harmonic transition-state theory on RPBE//rev-vdW-DF2 gives the reaction MoCpCl* → MoCl* + (Cp)* on Mo(110) a log10 k_fwd (s⁻¹) at 200 °C of 8.7, a log10 k_fwd (s⁻¹) at 300 °C of 9.4, a log10 k_fwd (s⁻¹) at 400 °C of 10.0 and a log10 kb (s⁻¹ per site, unit coverages) at 300 °C of 11.4. HSE06 on r²SCAN+rVV10 geometries predicts that bilayer α-In2Se3 with AcBbA BcCaB stacking (tetrahedral sides facing each other) (biaxial strain ε = -1%, site order: bottom to top, uppercase = anion) (remark: not checked against measurements; a layer's own planes slip at some shifts, so it may keep its form only by symmetry) has a ΔV (electrostatic potential averaged over atomic sites, top layer − bottom layer) of -2.8 mV. DFT-r2SCAN predicts that a Si vacancy with added 2 H near the interface of SiO2 on the polar faces of 4H-SiC (Si-face (0001) 4H-SiC under study at interface 1 with SiO2, defect depth 3.2 Å in the 4H-SiC) (remark: one site in one model; the defect moves or rebonds away from this site; a broken-symmetry spin state; not checked against measurements) has a binding energy (positive if bound) relative to 2 separate atoms of interstitial H 7.0 Å into the 4H-SiC (Fermi level at the VBM of 4H-SiC) of 3.36 eV. HSE06+D3(BJ)//r²SCAN+rVV10 predicts that a 6-atom Ir cluster on the bare α-MoO3(010) surface (adsorbed without reacting with the surface) (remark: the same calculation in r2SCAN+rVV10 missed its lab check; the program warned about an electronic state; the flat form isn't level) has an energy of the heaped or upright form less the flat-lying form of 0.10 eV.